First-principles data

[HSE06] NaCuCoO4 (space group P2/m): highest Cu on-site moment magnitude within atom-centered spheres = 0.66 μB, highest O on-site moment magnitude within atom-centered spheres = 0.21 μB, highest Co on-site moment magnitude within atom-centered spheres = 0.11 μB
[HSE06] CuMn3(PO4)4 (space group Pm): highest Mn on-site moment magnitude within atom-centered spheres = 3.27 μB, highest Cu on-site moment magnitude within atom-centered spheres = 0.90 μB
[HSE06] Ni2Mn3Cr(PO4)6 (space group P1, no. 1): highest Mn on-site moment magnitude within atom-centered spheres = 3.28 μB, highest Cr on-site moment magnitude within atom-centered spheres = 2.41 μB, highest Ni on-site moment magnitude within atom-centered spheres = 1.76 μB
[HSE06] K2HfOsO6 (space group Fm-3m): highest Os on-site moment magnitude within atom-centered spheres = 0.86 μB
[HSE06] YMnW2O8 (space group P-1): highest Mn on-site moment magnitude within atom-centered spheres = 4.15 μB, highest W on-site moment magnitude within atom-centered spheres = 0.36 μB
[HSE06] Cs5As2Br2 (space group Cmce): highest As on-site moment magnitude within atom-centered spheres = 0.14 μB
[HSE06] Rb7N12Cl (space group R-3, no. 148): highest N on-site moment magnitude within atom-centered spheres = 0.16 μB
[HSE06] Zn2Al3CrO8 (space group R-3m): highest Cr on-site moment magnitude within atom-centered spheres = 2.47 μB
[HSE06] TlV4O10 (space group P-1, no. 2): highest V on-site moment magnitude within atom-centered spheres = 0.63 μB
[HSE06] K2CoNpO6 (space group I4/mmm, no. 139): highest Co on-site moment magnitude within atom-centered spheres = 1.73 μB
[HSE06] Sr3Co2RhO9 (space group C2): highest Co on-site moment magnitude within atom-centered spheres = 2.90 μB, highest Rh on-site moment magnitude within atom-centered spheres = 1.36 μB, highest O on-site moment magnitude within atom-centered spheres = 0.27 μB
[HSE06] Ta4MoSe9S (space group R3m, no. 160): highest Ta on-site moment magnitude within atom-centered spheres = 0.42 μB
[HSE06] Fr2PaF6 (space group P-3m1): highest Pa on-site moment magnitude within atom-centered spheres = 0.78 μB
[HSE06] Cu3RhF9 (space group Cc, no. 9): highest Cu on-site moment magnitude within atom-centered spheres = 0.83 μB
[HSE06] Na2BaMnF6 (space group R3): highest Mn on-site moment magnitude within atom-centered spheres = 4.29 μB
[HSE06] NiBr2 (space group R-3m): highest Ni on-site moment magnitude within atom-centered spheres = 1.64 μB, highest Br on-site moment magnitude within atom-centered spheres = 0.14 μB [measured: ordered moment = 2 μB (CdCl2 type, for Ni)]
[HSE06] Ag2PbCuBr6 (space group P1, no. 1): highest Cu on-site moment magnitude within atom-centered spheres = 0.56 μB
[HSE06] TlMn3Br8 (space group R-3m, no. 166): highest Mn on-site moment magnitude within atom-centered spheres = 4.57 μB, highest Tl on-site moment magnitude within atom-centered spheres = 0.27 μB
[HSE06] CoMnO3 (space group R-3, no. 148): highest Mn on-site moment magnitude within atom-centered spheres = 2.60 μB, highest Co on-site moment magnitude within atom-centered spheres = 2.57 μB
[HSE06] BaCu4O4 (space group P4/nbm, no. 125): highest Cu on-site moment magnitude within atom-centered spheres = 0.44 μB, highest O on-site moment magnitude within atom-centered spheres = 0.11 μB
[HSE06] W(PO4)F (space group C2/c, no. 15): highest W on-site moment magnitude within atom-centered spheres = 0.94 μB
[HSE06] CuMoO4 (space group P21/c): highest Cu on-site moment magnitude within atom-centered spheres = 0.76 μB
[HSE06] BaFe2(P2O7)F2 (space group Pmmn): highest Fe on-site moment magnitude within atom-centered spheres = 3.46 μB
[HSE06] CuMg14ZnO16 (space group Pmmm): highest Cu on-site moment magnitude within atom-centered spheres = 0.74 μB